Computed values

Crystal & Case & Theory & Remark & Harmonic frequency ω [cm^-1] \\
\hline
amorphous SiO$_2$ slab bearing 4.1 OH per square nanometer of surface & band of the antisymmetric Si-O stretch of O bonded to two Si (one mode per cell) at the reacting site after the step O-H* + SiMe3(OEt) → O-SiMe2(OEt)* + CH4, cell covering 1.5 square nanometres & DFT-PBEsol & such values missed their lab check in r2SCAN+rVV10; one small patch, and a learned potential made the glass; the product may have lower forms & 1087 \\